the transition state of the gas-phase reaction Hf(N(CH3)2)3Cp + cyclo[CH2SiH2CH2SiH2] → Hf(CH2SiH2CH2SiH2(cyclo[CHCHCHCHCH]))(N(CH3)2)3 (singlet path; second reactant: a molecular model of a carbosilane ring of two Si; surface modeled: a low-k organosilicate) was studied in ωB97X-D3(BJ) (remark: another of the model's groups binds in the highest saddle, which may lie too low), where its bond order (Mayer) of the additional C···Si bonding interaction between the reactants equals 0.21 and its sum of Hirshfeld charges on the atoms of the first reactant equals -0.05 e.